a free-standing (001) film of 6 cation layers cut from polar orthorhombic (Pca21) ZrO2, polar axis c, 1×2 cell, with 2 × (OH⁻ added on the positive face and H⁺ added on the negative face), doped with 2 La for Zr and 1 O vacancy per 53 Å² cell, dopants in the outermost cation layer at the polarization's negative face / LDA on r²SCAN+rVV10 geometries (remark: not checked against measurements) / La doping energy ΔE with uptake of La₂O₃ (hexagonal) and release of ZrO₂ (monoclinic) -0.751 eV per La